Simulation summary

C46H26Cl6 (P-1) | HSE06 | theoretical least direct gap: 0.43 eV | theoretical band gap with spin-orbit coupling: 0.43 eV | theoretical least direct gap with spin-orbit coupling: 0.43 eV
Ba2Pd4Ge3As (P-4m2) | r²SCAN | mean Bader basin volume (Ba): 24.4 Å³ | mean Bader basin volume (Pd): 21.1 Å³ | mean Bader basin volume (Ge): 19.3 Å³ | mean Bader basin volume (As): 20.8 Å³
GaRuMnTi (No. 216) | r²SCAN | log moment slope with log volume: 1.55 | hydrostatic bulk modulus: 145 GPa
TiRh2CoO6 (No. 146) | r²SCAN+U | mean Bader basin volume (Co): 8.9 Å³ | mean Bader basin volume (Rh): 11.8 Å³ | mean Bader basin volume (Ti): 7.0 Å³ | mean Bader basin volume (O): 10.8 Å³